Simulation summary

| compound | system | functional | remark | result |
|---|---|---|---|---|
| SiO₂/Si(001) | Si dangling bond (backed by three Si, a model of the Pb1 centre) with added O near the interface, located in Si, interface 2 at a distance of 0.7 Å | r²SCAN | one site in one model; the site was built around H, so may be tight; a lower structure may be missing; not checked against measurements | energy change on passivation, with atoms exchanged with O₂ molecules and the Fermi level at the centre of the silicon band gap (negative if energy is released) -2.52 eV; passivation reaction energy (negative if exothermic) from H2O, releasing H2 (Fermi level at mid-gap of Si) -0.04 eV |
| Si dangling bond (backed by three N) with added O near the interface of SiO2 on Si3N4 | distance from interface 1 into the amorphous Si₃N₄: 2.0 Å | HSE | one site in one model; the site was built around H, so may be tight; a lower structure may be missing; the defect moves or rebonds away from this site; not checked against measurements | E_reaction (passivation, O₂ reservoir) at EF = E_midgap of amorphous Si₃N₄, negative for exothermic -3.96 eV; passivation energy, H₂O in and H₂ out, exothermic < 0, Fermi level at amorphous Si₃N₄ mid-gap -1.34 eV |
| a regular C-C bond with added O near the interface of SiO2 on the polar faces of 4H-SiC (model 4) | 1.1 Å into the 4H-SiC from interface 1, the Si face, (0001), of 4H-SiC against SiO2 | HISS | one site in one model; the defect moves or rebonds away from this site; not checked against measurements | passivation reaction energy referenced to O₂ molecules, with the Fermi level at midgap of 4H-SiC (negative = exothermic) -1.62 eV; passivation reaction energy (negative if exothermic) from H2O, releasing H2 (Fermi level at mid-gap of 4H-SiC) 1.14 eV |